{"formula": "the gas-phase dissociative ionization e⁻ + HfF3(NMe2) → HfF3 + NMe2⁺ (rearranged) + 2 e⁻", "xc": "B2GP-PLYP-D3(BJ)//ωB97X-D3(BJ)", "remark": "not checked against measurements", "minimum energy thermochemically required for the reaction at 0 K [eV]": 9.93}
{"formula": "diamond (C)", "case": "O_C-Ge_C pair, charge +1, spin 1/2, about Cs symmetry, nucleus: C with 4 C at 1.50 to 1.55 Å, 1.5 Å from the atom with the most spin", "xc": "HSE06", "smallest-magnitude principal value of the ¹³C hyperfine tensor [MHz]": -22.8, "¹³C hyperfine principal value A2 (intermediate in magnitude) [MHz]": -24.1, "largest-magnitude principal value of the ¹³C hyperfine tensor [MHz]": -25.9, "core-polarization correction to the ¹³C Fermi-contact hyperfine coupling [MHz]": 3.16}